DFT results

Within rev-vdW-DF2, the band of the O-H stretch of weakly hydrogen-bonded OH bonded to Si (the lower in wavenumber of 2 such; one mode per cell) at the reacting site before the step O-SiMe3* + MoO2Cl2 → O-MoO2Cl* + SiMe3Cl (earlier: SiMe3(NMe2) binds at O-H and loses NMe2 as HNMe2) on α-cristobalite SiO2(101) slab bearing 4.9 single silanols (≡Si-OH) per square nanometer of surface (1.6 nm² supercell) is found to have a mean length of the bonds involved in the stretch of 0.981 angstrom.